Crystal, Space group, Theory, Remark, Enthalpy of mixing ΔH_mix from the R-3m end members Ba3Ta2O8 and Ca3Ta2O8 [meV/atom]
BaCa2Ta2O8, R3m, r²SCAN, doubtful: the cell and its end members may not have kept one structure, 64.03